The band of the Si-Cl stretch of Cl bonded to Si (mixed with the skeletal bend at Si bonded to two C, Cl and O; one mode per cell) at the reacting site after the step O-H* + SiMe3Cl → O-SiMe2Cl* + CH4 on α-cristobalite SiO<sub>2</sub>(101) with a single-silanol density of 4.9 nm⁻² (in-plane cell area of 1.6 nm²) was studied in rev-vdW-DF2 (remark: not checked against measurements; the product may have lower forms), where its infrared intensity (per cell, field normal to the surface) equals 0.0 km/mol.

The band of the antisymmetric N-H stretch of weakly hydrogen-bonded NH2 bonded to Si (4 modes per cell) at the reacting site before the step N-H* + SiMe3(NMe2) → N-SiMe2(NMe2)* + CH4 on β-Si3N4(0001) with 6.0 NH2 and 6.0 NH per nm² (1.5 nm² cell) was studied in r2SCAN+rVV10 (remark: not checked against measurements), where its infrared intensity (per cell, field normal to the surface) equals 14 km/mol.

The band of the bend of CH bonded to two C (the 7th highest in wavenumber of 9 such; one mode per cell) at the reacting site after the step OH* + aniline → NHPh* + H2O on hydroxylated monoclinic HfO2(-111), with 2.3 terminal OH and 2.3 bridging OH per nm² (1.3 nm² cell) was studied in PBEsol (remark: not checked against measurements; the product may have lower forms), where its infrared intensity (per cell, field normal to the surface) equals 6.3 km/mol.

Within PBEsol, the band of the rock of NH2 bonded to Si (2 modes per cell) at the reacting site after the step N-H* + HfCl4 → N-HfCl3* + HCl on dimerized Si(100)-(2×1) slab with one Si–NH<sub>2</sub> and one Si–H bond per dimer (all Si–NH<sub>2</sub> on the same side of the row) (in-plane cell area of 1.2 nm²) (remark: not checked against measurements; the product may have lower forms; rough, from few k-points) is found to have an infrared intensity (per cell, summed over both in-plane directions) of 140 km/mol.

Within rev-vdW-DF2, the band of the O-H stretch of OH bonded to Al (one mode per cell) at the reacting site before the step O-H* + SiMe3(NMe2) → O-SiMe3* + HNMe2 on amorphous Al<sub>2</sub>O<sub>3</sub> slab bearing 7.2 OH per square nanometer of surface (in-plane cell area of 1.1 nm²) (remark: not checked against measurements; one small patch, and a learned potential made the glass) is found to have an infrared intensity (per cell, field normal to the surface) of 5.3 km/mol.

The band of the wag of CH2 bonded to C and three Ru (mixed with the twist of CH2 bonded to C and three Ru; antisymmetric deformation of CH3 bonded to C; one mode per cell) at the reacting site before the step Et* + H* → C2H6 (earlier: C2H6 dissociates at a bond to H) on bare Ru(0001) surface (in-plane cell area of 1.0 nm²) was studied in r2SCAN+rVV10 (remark: not checked against measurements), where its infrared intensity (per cell, field normal to the surface) equals 0.6 km/mol.

Within PBEsol, the band of the Ge-H stretch of GeH bonded to three Ge (2 modes per cell) at the reacting site after the step AsH3(g) → AsH2* + H* (at two bonded surface atoms (bare Ge and bare Ge)) on otherwise H-covered Ge(110) (1.4 nm² cell) (remark: not checked against measurements; the product may have lower forms) is found to have an infrared intensity (per cell, field normal to the surface) of 20 km/mol.